{"formula": "monoclinic CdZn5O6", "sg": "Cm", "xc": "PBE0@PBE", "computed min. direct gap [eV]": 2.741}
{"formula": "orthorhombic Sr2HfPbO6", "sg": "Amm2", "xc": "GGA-PBEsol", "computed min. direct gap [eV]": 1.609}
{"formula": "RuSeTe", "sg": "Pmn21", "xc": "HSE06@PBE", "computed min. direct gap [eV]": 1.513}
{"formula": "ordered Ge0.5Sn0.5S0.5Se1.5", "case": "sheet", "xc": "GGA-PBE", "computed min. direct gap [eV]": 0.412}
{"formula": "pyrophanite (manganese titanate)", "sg": "R-3", "case": "-1.5% biaxial strain in the (0001) plane", "xc": "r²SCAN", "computed min. direct gap [eV]": 1.919}
{"formula": "tetragonal ZrO2 (zirconia)", "sg": "P4_2/nmc", "xc": "HSE06@PBE", "computed min. direct gap [eV]": 6.190, "measured": "ZrO2 (tetragonal, P42/nmc): smallest direct gap 5.87 eV (film, nanostructure, 5 nm layers in Al2O3 nanolaminate, Al2O3 absorption subtracted, optical transmission and reflection)"}
{"formula": "hexagonal La2O3", "sg": "P-3m1", "case": "+2.25% biaxial strain in the (0001) plane", "xc": "HSE06@PBE", "computed min. direct gap [eV]": 5.846, "measured": "La2O3 (C-form, Ia-3): optical gap 5.6 eV (film, onset of strong absorption, UV absorption edge)"}
{"formula": "rhombohedral In2PI", "sg": "R3m", "xc": "PBE+D3(BJ)", "computed min. direct gap [eV]": 1.179}